At the r2SCAN level, cubic Pu3SnH (space group Pm-3m, No. 221) shows a density of electronic states at εF of 2.41 per eV per atom.